First-principles data

Zr4O4Te3S [Cm]; r2SCAN+D3(BJ); mean distance from Te to its 16 nearest neighbours: 3.320 Å; mean distance from S to its 16 nearest neighbours: 3.252 Å